DFT results

Crystal & Symmetry & Method & Total magnetic moment per atom [Bohr magnetons per atom] \\
\hline
KFeSe2 & C2/c & PBEsol+U & 0.0 \\